Calculated properties

At the revPBE+D3 level, La5Si3 (I4/mcm, tetragonal) shows a La spin moment of 0.00 μ_B.
At the HSE06+D3 level, dhcp La shows a La spin moment of 0.00 μ_B.
According to optB88-vdW, cubic Laves phase LaRu2 has a La spin moment of 0.00 μ_B and a Ru spin moment of 0.00 μ_B.